* LiGe2C4 in Amm2: DFT (PBEsol) electronic DOS in a window of about ±0.2 eV centered on the Fermi energy 0.306 states/eV per atom
* ordered Hf0.6Zr0.4N in R-3m, ε_[010] = -1.5%, uniaxial: DFT-LDA electronic DOS in a window of about ±0.2 eV centered on the Fermi energy 0.293 states/eV per atom, strain energy per atom 3.288 meV/atom, σ (uniaxial, tension positive) -6.027 GPa
* TiMoC2 in P3m1: r2SCAN meta-GGA electronic DOS in a window of about ±0.2 eV centered on the Fermi energy 0.492 states/eV per atom
* WMoN2 in Pmm2, +1% uniaxial strain along [100]: DFT-LDA (remark: doubtful: the average over energy may be far from the value at the Fermi level itself, and can even change the other way) electronic DOS in a window of about ±0.2 eV centered on the Fermi energy 0.525 states/eV per atom
* BiAg2Au in P-6m2: DFT (PBEsol) electronic DOS in a window of about ±0.2 eV centered on the Fermi energy 0.324 states/eV per atom, intraband plasma frequency ω_p (isotropic average) 7.141 eV, ħω_p,ab 7.404 eV, bare c-axis plasma frequency ω_p,c 6.583 eV, (ρλ)_avg over directions 11.08 10⁻¹⁶ Ω m², ab-plane ρ × λ 10.49 10⁻¹⁶ Ω m²
* AuHf2 in I4/mmm: r2SCAN meta-GGA electronic DOS in a window of about ±0.2 eV centered on the Fermi energy 0.305 states/eV per atom, average band velocity magnitude at E_F 5.537 10⁵ m/s
* rock-salt ZrO in Fm-3m: DFT-LDA (remark: doubtful) electronic DOS in a window of about ±0.2 eV centered on the Fermi energy 0.434 states/eV per atom
* CuAl in R-3m, ε_[0001] = +1%, uniaxial: TPSS electronic DOS in a window of about ±0.2 eV centered on the Fermi energy 0.325 states/eV per atom, average band velocity magnitude at E_F 9.386 10⁵ m/s